Relaxed structures from a DFT study of these cases, among others:
- the reaction ZrI* + F* + HI(g) → ZrI2* + HF(g) at a top Zr atom (originally bonded to 6 F) on β-ZrF4(-111)
- the reaction ZrI2* + 2 F* → Zr vacancy + ZrF2I2(g) at a top Zr atom (originally bonded to 6 F) on β-ZrF4(-111)
- the reaction Zr* + 4 F* → Zr vacancy + ZrF4(g) at a top Zr atom (originally bonded to 6 F) on β-ZrF4(-111)
- the reaction Zr* + 4 F* + 2 HI(g) → Zr vacancy + ZrF2I2(g) + 2 HF(g) at a top Zr atom (originally bonded to 6 F) on β-ZrF4(-111)
- the etch reaction ZrF4(s) + 2 HI(g) → ZrF2I2(g) + 2 HF(g) of bulk ZrF4 (C2/c)
- the reaction ZrI* + F* + SiI4(g) → ZrI2* + SiFI3(g) at a top Zr atom (originally bonded to 6 F) on β-ZrF4(-111)
- the reaction Zr* + 4 F* + 2 SiI4(g) → Zr vacancy + ZrF2I2(g) + 2 SiFI3(g) at a top Zr atom (originally bonded to 6 F) on β-ZrF4(-111)
- a top Zr atom (originally bonded to 6 F) carrying 1 I (the surface has 1 F fewer) on β-ZrF4(-111)

They can include metastable forms and reference structures, such as a clean host or a free molecule. Learned potentials proposed many of the starting structures, and made any amorphous part.

A slab (F106I2Zr27), relaxed in r2SCAN+rVV10 with the first 40 atoms held:
135
Lattice="12.5928 0 0 -5.6259 14.2797 0 0 0 30" pbc="T T F"
F 6.562 5.092 6
F 6.148 13.282 6.018
F -0.37 8.184 6.238
F 1.135 10.67 6.421
F 6.27 8.835 6.526
F -0.159 4.394 6.559
F 0.443 13.901 6.705
F 3.51 0.959 6.776
F 0.489 1.557 6.794
F 4.364 11.042 6.801
F -3.847 11.376 6.829
F 8.179 2.036 6.931
F 2.119 6.652 6.933
F -2.265 6.295 7.135
F 5.268 2.695 7.272
Zr 12.093 0.12 7.498
Zr 0.02 9.569 7.461
F -1.667 10.677 7.642
F 10.385 1.208 7.726
Zr 5.885 4.556 7.659
F 4.163 5.598 7.713
Zr 5.387 9.849 7.846
Zr 4.942 0.502 7.925
Zr -1.109 5.087 8.024
F 9.955 3.728 8.215
F 3.912 8.376 8.154
F -2.123 13.208 8.306
F -4.617 13.315 8.34
F 6.993 10.913 8.529
F 7.528 3.866 8.616
F 1.436 8.527 8.563
Zr -3.421 11.593 8.655
F 5.202 13.104 8.728
Zr 8.681 2.07 8.759
F 0.542 6.084 8.799
Zr 2.582 6.747 8.757
F -1.248 8.412 8.835
F 6.688 1.378 8.873
F 6.454 6.139 8.859
F 0.396 10.797 9.154
F 6.315 8.6 9.304
F 8.803 0.082 9.438
F -3.408 9.599 9.389
F -0.133 1.034 9.455
F 3.976 1.593 9.543
F -0.357 3.647 9.46
F 4.369 10.824 9.526
F 0.038 13.419 9.477
F 5.031 3.994 9.566
F 2.654 4.783 9.644
F -1.965 6.056 9.761
F 4.343 6.83 10.072
F 8.309 7.244 10.096
F -1.774 11.537 10.171
F 2.128 12.141 10.197
F 10.34 2.096 10.253
Zr -2.418 7.976 10.409
Zr 4.059 12.679 10.367
F 1.674 2.628 10.586
F -4.273 12.056 10.609
F 7.946 2.696 10.748
Zr 6.269 7.162 10.694
Zr 3.637 3.19 10.776
F 1.874 7.258 10.801
Zr 0.115 11.908 10.84
Zr -0.359 2.289 11.042
F -0.492 7.802 11.146
F 5.936 12.717 11.085
F 6.85 5.197 11.195
F 0.739 9.907 11.428
F 5.623 9.011 11.546
F 5.607 2.823 11.634
F 0.254 0.432 11.806
F -0.754 4.224 11.849
F -2.521 9.359 11.802
F -0.488 13.783 11.861
F 3.656 14.068 11.873
F 4 11.326 12
F 3.602 4.712 12.068
F -2.546 6.682 12.146
F 3.482 1.739 12.211
F 9.303 4.254 12.157
F 3.09 8.957 12.2
F -3.127 13.658 12.342
F 5.124 6.71 12.407
F 7.497 7.466 12.37
Zr 7.301 3.658 12.453
Zr 1.049 8.163 12.484
F -1.029 11.432 12.535
F 1.41 12.047 12.503
Zr 7.527 12.761 12.51
F 10.869 1.889 12.671
F 0.799 2.558 12.912
F 6.286 11.119 13.101
F -3.766 11.186 13.052
F 8.112 1.985 13.248
Zr 4.731 9.718 13.239
F -0.124 6.523 13.257
Zr -1.754 5.164 13.383
F 2.327 6.704 13.353
Zr 4.108 0.047 13.539
F -0.759 8.897 13.533
F 5.539 13.534 13.492
F 5.593 4.278 13.62
F 7.837 5.237 13.78
Zr 9.726 0.616 13.861
Zr 4.115 5.815 14.014
F 1.542 9.6 13.969
Zr -2.132 10.404 14.004
F 9.109 8.779 14.063
F 5.18 1.487 14.193
F 6.45 8.895 14.208
F 2.925 13.238 14.214
F 2.848 4.076 14.264
F 4.123 8.1 14.3
F -4.737 13.231 14.315
F 0.269 13.328 14.375
F 10.095 3.791 14.497
F -0.031 4.357 14.53
Zr 7.811 7.26 14.482
F 3.619 10.825 14.518
F -2.139 12.649 14.487
F 2.568 1.197 14.571
Zr 1.549 11.68 14.574
F 9.826 6.43 14.665
Zr 1.33 2.831 14.902
F 5.95 6.436 14.863
F -0.296 10.92 14.994
F 8.874 1.101 15.485
F 3.601 5.958 15.814
F -2.676 10.397 15.805
I 11.849 1.226 15.961
F 7.925 7.532 16.331
F 1.891 11.862 16.41
I 2.077 3.381 17.46

A slab (F106I2Zr27), relaxed in r2SCAN+rVV10 with the first 40 atoms held:
135
Lattice="12.5928 0 0 -5.6259 14.2797 0 0 0 30" pbc="T T F"
F 6.562 5.092 6
F 6.148 13.282 6.018
F -0.37 8.184 6.238
F 1.135 10.67 6.421
F 6.27 8.835 6.526
F -0.159 4.394 6.559
F 0.443 13.901 6.705
F 3.51 0.959 6.776
F 0.489 1.557 6.794
F 4.364 11.042 6.801
F -3.847 11.376 6.829
F 8.179 2.036 6.931
F 2.119 6.652 6.933
F -2.265 6.295 7.135
F 5.268 2.695 7.272
Zr 12.093 0.12 7.498
Zr 0.02 9.569 7.461
F -1.667 10.677 7.642
F 10.385 1.208 7.726
Zr 5.885 4.556 7.659
F 4.163 5.598 7.713
Zr 5.387 9.849 7.846
Zr 4.942 0.502 7.925
Zr -1.109 5.087 8.024
F 9.955 3.728 8.215
F 3.912 8.376 8.154
F -2.123 13.208 8.306
F -4.617 13.315 8.34
F 6.993 10.913 8.529
F 7.528 3.866 8.616
F 1.436 8.527 8.563
Zr -3.421 11.593 8.655
F 5.202 13.104 8.728
Zr 8.681 2.07 8.759
F 0.542 6.084 8.799
Zr 2.582 6.747 8.757
F -1.248 8.412 8.835
F 6.688 1.378 8.873
F 6.454 6.139 8.859
F 0.396 10.797 9.154
F 6.314 8.601 9.305
F 8.802 0.082 9.438
F -3.408 9.599 9.389
F -0.133 1.035 9.455
F 3.976 1.592 9.543
F -0.357 3.647 9.461
F 4.369 10.825 9.526
F 0.038 13.418 9.477
F 5.032 3.993 9.566
F 2.654 4.783 9.644
F -1.965 6.056 9.76
F 4.343 6.83 10.072
F 8.309 7.245 10.095
F -1.774 11.537 10.172
F 2.128 12.14 10.198
F 10.34 2.095 10.253
Zr -2.418 7.976 10.409
Zr 4.059 12.679 10.368
F 1.674 2.628 10.586
F -4.273 12.056 10.608
F 7.946 2.696 10.749
Zr 6.27 7.161 10.694
Zr 3.637 3.19 10.776
F 1.875 7.258 10.801
Zr 0.115 11.909 10.841
Zr -0.359 2.289 11.042
F -0.491 7.801 11.146
F 5.936 12.717 11.086
F 6.852 5.197 11.193
F 0.736 9.908 11.428
F 5.62 9.01 11.547
F 5.607 2.823 11.635
F 0.254 0.432 11.807
F -0.754 4.225 11.849
F -2.52 9.359 11.801
F -0.485 13.784 11.861
F 3.657 14.068 11.874
F 4 11.326 12.001
F 3.602 4.711 12.069
F -2.545 6.681 12.146
F 3.483 1.739 12.212
F 9.303 4.253 12.158
F 3.088 8.957 12.201
F -3.127 13.657 12.342
F 5.125 6.707 12.407
F 7.497 7.468 12.37
Zr 7.301 3.659 12.454
Zr 1.049 8.163 12.484
F -1.031 11.436 12.537
F 1.409 12.046 12.504
Zr 7.527 12.761 12.51
F 10.868 1.89 12.671
F 0.799 2.559 12.912
F 6.286 11.119 13.101
F -3.767 11.187 13.053
F 8.111 1.985 13.249
Zr 4.731 9.719 13.239
F -0.124 6.524 13.258
Zr -1.754 5.164 13.384
F 2.327 6.703 13.353
Zr 4.109 0.045 13.538
F -0.76 8.898 13.533
F 5.538 13.534 13.493
F 5.593 4.278 13.62
F 7.837 5.239 13.78
Zr 9.726 0.616 13.862
Zr 4.114 5.816 14.014
F 1.54 9.599 13.971
Zr -2.133 10.404 14.005
F 9.107 8.78 14.061
F 5.175 1.487 14.198
F 6.448 8.896 14.21
F 2.924 13.237 14.213
F 2.847 4.078 14.264
F 4.123 8.097 14.299
F -4.738 13.231 14.314
F 0.269 13.328 14.373
F 10.093 3.792 14.499
F -0.031 4.359 14.529
Zr 7.81 7.26 14.485
F 3.618 10.824 14.52
F -2.141 12.651 14.491
F 2.565 1.196 14.57
Zr 1.549 11.68 14.575
F 9.825 6.432 14.665
Zr 1.331 2.831 14.901
F 5.95 6.437 14.864
F -0.296 10.921 14.994
F 8.871 1.098 15.486
F 3.602 5.958 15.816
F -2.675 10.393 15.806
I 11.847 1.231 15.96
F 7.925 7.534 16.333
F 1.889 11.863 16.41
I 2.08 3.374 17.46

A slab (F106I2Zr27), relaxed in r2SCAN+rVV10 with the first 40 atoms held:
135
Lattice="12.5928 0 0 -5.6259 14.2797 0 0 0 30" pbc="T T F"
F 6.562 5.092 6
F 6.148 13.282 6.018
F -0.37 8.184 6.238
F 1.135 10.67 6.421
F 6.27 8.835 6.526
F -0.159 4.394 6.559
F 0.443 13.901 6.705
F 3.51 0.959 6.776
F 0.489 1.557 6.794
F 4.364 11.042 6.801
F -3.847 11.376 6.829
F 8.179 2.036 6.931
F 2.119 6.652 6.933
F -2.265 6.295 7.135
F 5.268 2.695 7.272
Zr 12.093 0.12 7.498
Zr 0.02 9.569 7.461
F -1.667 10.677 7.642
F 10.385 1.208 7.726
Zr 5.885 4.556 7.659
F 4.163 5.598 7.713
Zr 5.387 9.849 7.846
Zr 4.942 0.502 7.925
Zr -1.109 5.087 8.024
F 9.955 3.728 8.215
F 3.912 8.376 8.154
F -2.123 13.208 8.306
F -4.617 13.315 8.34
F 6.993 10.913 8.529
F 7.528 3.866 8.616
F 1.436 8.527 8.563
Zr -3.421 11.593 8.655
F 5.202 13.104 8.728
Zr 8.681 2.07 8.759
F 0.542 6.084 8.799
Zr 2.582 6.747 8.757
F -1.248 8.412 8.835
F 6.688 1.378 8.873
F 6.454 6.139 8.859
F 0.396 10.797 9.154
F 6.275 8.591 9.324
F 8.804 0.076 9.445
F -0.084 1.114 9.403
F -3.415 9.62 9.383
F 0.056 13.381 9.431
F 3.953 1.611 9.524
F -0.363 3.718 9.527
F 4.375 10.824 9.527
F 5.026 4.017 9.571
F 2.662 4.792 9.668
F -1.973 6.089 9.769
F 4.325 6.83 10.074
F 8.296 7.292 10.118
F 10.365 2.101 10.195
F -1.779 11.542 10.168
F 2.139 12.125 10.194
Zr -2.426 8.013 10.419
Zr 4.059 12.677 10.368
F 7.962 2.622 10.742
F 1.672 2.678 10.704
Zr 6.245 7.134 10.721
F -4.281 12.046 10.69
Zr 3.666 3.194 10.811
F 1.856 7.261 10.806
Zr 0.13 11.895 10.835
Zr -0.355 2.305 11.038
F 5.967 12.684 11.072
F 6.907 5.188 11.172
F -0.512 7.855 11.154
F 0.735 9.916 11.449
F 5.636 2.844 11.599
F 5.629 8.997 11.568
F 0.283 0.388 11.678
F -2.56 9.429 11.812
F -0.4 13.777 11.783
F 3.676 14.036 11.883
F -0.691 4.172 11.994
F 9.34 4.274 12.006
F 4.018 11.34 11.999
F 3.54 1.661 12.174
F 3.522 4.622 12.175
F -2.6 6.754 12.162
F 3.096 8.971 12.192
Zr 7.363 3.646 12.433
F 5.095 6.629 12.412
F 7.464 7.469 12.392
F -3.097 13.615 12.363
F 10.85 1.816 12.546
Zr 1.069 8.144 12.498
F -1.053 11.488 12.542
F 1.424 12.033 12.51
Zr 7.527 12.795 12.479
F 0.742 2.338 13.043
F 6.334 11.161 13.105
F -0.152 6.499 13.174
Zr 4.747 9.727 13.239
F 8.18 1.96 13.274
F -3.821 11.327 13.283
Zr -1.859 5.207 13.361
F 2.342 6.728 13.39
Zr 4.247 0.025 13.491
F -0.752 8.909 13.538
F 5.582 13.492 13.477
F 5.807 4.27 13.578
F 8.016 5.289 13.724
Zr 9.776 0.626 13.869
F 5.417 1.448 13.996
F 1.574 9.593 13.985
Zr -2.1 10.424 14.029
Zr 4.104 5.731 14.127
F -3.466 8.815 14.069
F 6.491 8.928 14.219
F 2.931 13.29 14.236
F -4.747 13.927 14.225
F 10.044 3.676 14.319
F 4.155 8.211 14.323
F 0.321 13.309 14.374
Zr 7.823 7.287 14.495
F 3.65 10.888 14.514
F -2.097 12.7 14.53
F 2.869 1.156 14.626
F 3.431 3.996 14.596
Zr 1.606 11.665 14.577
F 9.88 6.477 14.727
F 11.54 1.251 14.933
F 5.998 6.408 14.869
Zr 0.918 1.658 14.983
F -0.261 10.926 14.978
F 9.135 1.09 15.578
I 0.24 4.42 15.551
F -2.618 10.409 15.835
F 3.539 6.239 15.853
F 7.941 7.569 16.342
F 1.901 11.861 16.419
I 1.256 1.096 17.615

A slab (F106I2Zr27), relaxed in r2SCAN+rVV10 with the first 40 atoms held:
135
Lattice="12.5928 0 0 -5.6259 14.2797 0 0 0 30" pbc="T T F"
F 6.562 5.092 6
F 6.148 13.282 6.018
F -0.37 8.184 6.238
F 1.135 10.67 6.421
F 6.27 8.835 6.526
F -0.159 4.394 6.559
F 0.443 13.901 6.705
F 3.51 0.959 6.776
F 0.489 1.557 6.794
F 4.364 11.042 6.801
F -3.847 11.376 6.829
F 8.179 2.036 6.931
F 2.119 6.652 6.933
F -2.265 6.295 7.135
F 5.268 2.695 7.272
Zr 12.093 0.12 7.498
Zr 0.02 9.569 7.461
F -1.667 10.677 7.642
F 10.385 1.208 7.726
Zr 5.885 4.556 7.659
F 4.163 5.598 7.713
Zr 5.387 9.849 7.846
Zr 4.942 0.502 7.925
Zr -1.109 5.087 8.024
F 9.955 3.728 8.215
F 3.912 8.376 8.154
F -2.123 13.208 8.306
F -4.617 13.315 8.34
F 6.993 10.913 8.529
F 7.528 3.866 8.616
F 1.436 8.527 8.563
Zr -3.421 11.593 8.655
F 5.202 13.104 8.728
Zr 8.681 2.07 8.759
F 0.542 6.084 8.799
Zr 2.582 6.747 8.757
F -1.248 8.412 8.835
F 6.688 1.378 8.873
F 6.454 6.139 8.859
F 0.396 10.797 9.154
F 6.264 8.583 9.327
F -0.285 3.618 9.39
F -3.424 9.607 9.382
F 0.076 13.387 9.413
F 8.823 0.104 9.482
F -0.179 0.966 9.488
F 4.976 3.991 9.545
F 4.417 10.837 9.544
F 4.014 1.556 9.606
F 2.63 4.781 9.684
F -1.959 6.088 9.764
F 4.327 6.81 10.07
F 8.279 7.272 10.133
F 10.341 2.169 10.196
F -1.753 11.54 10.16
F 2.172 12.14 10.178
Zr -2.433 8.017 10.4
Zr 4.094 12.697 10.394
F 1.705 2.518 10.498
F -4.248 12.082 10.62
Zr 6.243 7.13 10.722
F 7.901 2.616 10.829
Zr 3.609 3.185 10.794
F 1.864 7.25 10.8
Zr 0.162 11.906 10.817
Zr -0.334 2.309 10.998
F -0.496 7.975 11.102
F 5.974 12.803 11.13
F 6.771 5.153 11.247
F 0.885 9.955 11.412
F 5.548 2.863 11.596
F 5.691 8.997 11.595
F -0.887 4.242 11.715
F -2.554 9.383 11.821
F -0.418 13.756 11.768
F 0.351 0.497 11.874
F 3.736 14.054 11.921
F 4.033 11.324 11.998
F 9.171 4.334 12.087
F -2.6 6.767 12.115
F 3.481 4.647 12.158
F 3.165 8.926 12.178
F 3.442 1.761 12.335
F -3.024 13.668 12.347
F 5.031 6.685 12.415
F 7.451 7.376 12.419
F 10.88 1.897 12.539
Zr 7.239 3.593 12.512
Zr 1.069 8.196 12.461
F -0.95 11.369 12.487
F 1.466 12.131 12.506
Zr -5 12.793 12.524
F 0.817 2.793 12.813
F -0.157 6.544 13.027
F -3.754 11.194 13.073
F 6.307 11.17 13.113
Zr -1.84 5.2 13.258
Zr 4.755 9.725 13.252
F 8.225 2.026 13.413
F 2.292 6.753 13.418
Zr 4.257 0.042 13.479
F -0.706 8.898 13.538
F 5.632 13.603 13.608
F 5.567 1.46 13.744
F 5.489 4.249 13.665
Zr 9.893 0.705 13.9
F 7.772 5.157 13.854
F 1.626 9.653 13.926
Zr -2.09 10.403 13.987
Zr 4.044 5.793 14.053
F 9.107 8.769 14.1
F 6.467 8.913 14.226
F 10.107 3.715 14.325
F 4.115 8.156 14.346
F -4.65 13.309 14.314
F 2.924 13.457 14.299
F 2.594 4.169 14.418
F -0.19 4.598 14.403
F -2.037 12.569 14.369
F 0.302 13.363 14.402
Zr 7.787 7.244 14.511
F 3.678 10.939 14.502
F 9.779 6.392 14.632
Zr 1.629 11.732 14.558
F -0.512 1.654 14.775
F 5.91 6.451 14.837
Zr 0.957 2.966 14.914
F -0.2 10.936 14.949
F 9.668 1.107 15.715
F -2.564 10.378 15.806
I 2.959 1.123 15.891
F 3.636 5.94 15.879
F 7.892 7.487 16.365
F 1.933 11.921 16.401
I 0.512 3.763 17.478
